Simulation summary

delta-Ni₂Si, Sb in dilute solid solution by r²SCAN (remark: it replaces Si) -> dissolution energy at saturation 1.26 eV, ΔV on adding the solute 9.8 Å³ per solute atom
Fe3 Si1 Zr2 (P6₃/mmc, No. 194), P in dilute solid solution by r²SCAN (remark: it replaces Si) -> dissolution energy at saturation 0.68 eV, ΔV on adding the solute -1.1 Å³ per solute atom
D03 Fe3Co (Fm-3m), dilute Sn solute by r²SCAN (remark: it replaces Co) -> dissolution energy at saturation 0.77 eV, ΔV on adding the solute 8.9 Å³ per solute atom
Hf1 Pd1 Sb1 (Pnma, No. 62), Al in dilute solid solution by r²SCAN (remark: it replaces Sb) -> dissolution energy at saturation -0.41 eV, ΔV on adding the solute -5.4 Å³ per solute atom
S4 Sc3 (C2/m, No. 12), As in dilute solid solution by r²SCAN (remark: it replaces S) -> dissolution energy at saturation 0.16 eV, ΔV on adding the solute 6.0 Å³ per solute atom
Cr₂AlC MAX phase (P6₃/mmc, No. 194), Si in dilute solid solution by r²SCAN (remark: it replaces Al) -> dissolution energy at saturation 0.30 eV, ΔV on adding the solute -3.2 Å³ per solute atom
HfMn6Sn6 (P6/mmm), dilute Cu solute by r²SCAN (remark: it replaces Mn) -> dissolution energy at saturation 0.41 eV, ΔV on adding the solute -3.3 Å³ per solute atom
beta-WB, dilute O dopant on a B site by r²SCAN -> dissolution energy at saturation 4.02 eV, ΔV on adding the solute 3.2 Å³ per solute atom
Nb1 O1 (Pm3̄m, No. 221), Cu in dilute solid solution by r²SCAN (remark: it replaces Nb) -> dissolution energy at saturation 1.99 eV, ΔV on adding the solute -1.8 Å³ per solute atom
Fe4 P2 Zr1 (P4₂/mnm, No. 136), La in dilute solid solution by r²SCAN (remark: it replaces Zr) -> dissolution energy at saturation 1.40 eV, ΔV on adding the solute 14.1 Å³ per solute atom
La1 Ni1 Sn1 (Pnma, No. 62), Cu in dilute solid solution by r²SCAN (remark: it replaces Ni) -> dissolution energy at saturation 0.15 eV, ΔV on adding the solute 3.6 Å³ per solute atom
L12 FeNi₃ (Pm3̄m, No. 221), Si in dilute solid solution by r²SCAN (remark: it replaces Fe) -> dissolution energy at saturation 0.30 eV, ΔV on adding the solute -1.5 Å³ per solute atom
Ca2 N5 W2 (C2/m, No. 12), dilute O dopant on a N site by r²SCAN -> dissolution energy at saturation 1.24 eV, ΔV on adding the solute -1.3 Å³ per solute atom
CoNiSi4 (P4/mmm), dilute As solute by r²SCAN (remark: it replaces Si) -> dissolution energy at saturation 0.92 eV, ΔV on adding the solute 3.8 Å³ per solute atom
Ca1 In2 Pd1 (Cmcm, No. 63), Rh in dilute solid solution by r²SCAN (remark: it replaces Pd) -> dissolution energy at saturation -0.03 eV, ΔV on adding the solute -1.4 Å³ per solute atom
CrB-type MnB, Cu in dilute solid solution by r²SCAN (remark: it replaces Mn) -> dissolution energy at saturation 1.01 eV, ΔV on adding the solute 0.6 Å³ per solute atom